CaAg2Ge2 (Fmmm) by PBEsol -> electronic density of states near the Fermi level (within about 0.4 eV) 0.320 states/eV per atom
W2Ir5Pt (Amm2, no. 38), V(Pt) (q = 0), periodic cell with 32 atoms by LDA -> electronic density of states near the Fermi level (within about 0.4 eV) 0.632 states/eV per atom
TaFeSi (Pnma, no. 62) by mBEEF -> electronic density of states near the Fermi level (within about 0.4 eV) 0.646 states/eV per atom
Ti8C5 (R-3m, no. 166) by HSE12 -> electronic density of states near the Fermi level (within about 0.4 eV) 0.300 states/eV per atom
D019 Fe3Sn (P63/mmc), Cr substituting for Fe, 1 in 18 by r2SCAN -> electronic density of states near the Fermi level (within about 0.4 eV) 0.595 states/eV per atom, spin polarisation in the vicinity of the Fermi level -24.66 %, net μ_spin per cell 46.95 Bohr magnetons, largest local magnetic moment (spin contribution) 2.785 Bohr magnetons
phi-AgIn2 (I4/mcm), Ni substituting for In, 1 in 16 by HSE06 -> electronic density of states near the Fermi level (within about 0.4 eV) 0.350 states/eV per atom
UV2O6 (P-31m, no. 162), Nb(V), with 25% niobium by LDA+U (remark: doubtful) -> electronic density of states near the Fermi level (within about 0.4 eV) 0.433 states/eV per atom, spin polarisation in the vicinity of the Fermi level 82.03 %
Ti2Pt2Se7Te (Pm, no. 6) by r2SCAN -> electronic density of states near the Fermi level (within about 0.4 eV) 0.335 states/eV per atom
Ti2C (Fd-3m, no. 227), P(C), with 25% phosphorus by HSE06 -> electronic density of states near the Fermi level (within about 0.4 eV) 0.508 states/eV per atom
Hf2Ge (I4/mcm, no. 140), Fe(Ge), substituted fraction x = 1/8 by HSE06 -> electronic density of states near the Fermi level (within about 0.4 eV) 0.566 states/eV per atom
B8 AlP, P(i) (q = 0), periodic cell with 48 atoms by LDA -> electronic density of states near the Fermi level (within about 0.4 eV) 0.141 states/eV per atom
Pb3Sn2HgTe6 (Pm) by LDA (remark: doubtful: the cells may differ in a second way, such as a distortion that only some of them made, so their differences needn't come from the stated change) -> electronic density of states near the Fermi level (within about 0.4 eV) 0.215 states/eV per atom
Cs2AgPbCl6 (Fm-3m) by PBEsol -> electronic density of states near the Fermi level (within about 0.4 eV) 0.150 states/eV per atom, shear modulus (VRH average) 11.54 GPa, VRH Young's modulus 30.90 GPa, elastic stiffness constant C11 52.52 GPa, elastic stiffness constant C12 21.64 GPa, elastic stiffness constant C44 9.49 GPa
HfWO4 (I41md) by mBEEF -> electronic density of states near the Fermi level (within about 0.4 eV) 0.369 states/eV per atom
Sc3ZnO (Pm-3m, no. 221), F(O), substituted fraction x = 1/7 by r2SCAN+rVV10 -> electronic density of states near the Fermi level (within about 0.4 eV) 0.458 states/eV per atom
NbRu2Al (Fm-3m, no. 225), Ir(Ru), substituted fraction x = 1/16 by BEEF-vdW -> electronic density of states near the Fermi level (within about 0.4 eV) 0.343 states/eV per atom
Y3Cu2Ga7 (C2/m, no. 12), V(Ga) (q = 0) (7-fold site), periodic cell with 36 atoms by PBEsol (remark: doubtful: it relaxed to a cell whose proportions differ from the given one's by over 8%) -> electronic density of states near the Fermi level (within about 0.4 eV) 0.402 states/eV per atom
SrZnSi (P6_3/mmc, no. 194), V(Sr) (q = 0), periodic cell with 24 atoms by PBEsol -> electronic density of states near the Fermi level (within about 0.4 eV) 0.430 states/eV per atom
Zr4Sb2AsP (P-3m1, no. 164), V(As) (q = 0), periodic cell with 32 atoms by r2SCAN+SOC -> electronic density of states near the Fermi level (within about 0.4 eV) 0.454 states/eV per atom
Pd6Au2Ag (C2/m, no. 12) by HSE06 -> electronic density of states near the Fermi level (within about 0.4 eV) 0.716 states/eV per atom
Ti7Sn4 (C2/m, no. 12), Cd(Sn) (10-fold site), substituted fraction x = 1/12 by r2SCAN -> electronic density of states near the Fermi level (within about 0.4 eV) 0.971 states/eV per atom
Zr6AuSn (Pm-3, no. 200), Sn(Au) (q = 0), periodic cell with 32 atoms by r2SCAN -> electronic density of states near the Fermi level (within about 0.4 eV) 0.875 states/eV per atom
Pt3GaO8 (R-3m), Si substituting for Ga, 1 in 4 by HSE06+D3(BJ) -> electronic density of states near the Fermi level (within about 0.4 eV) 0.361 states/eV per atom
Hf3Cu2Zn9 (C2/m, no. 12) by BEEF-vdW -> electronic density of states near the Fermi level (within about 0.4 eV) 0.475 states/eV per atom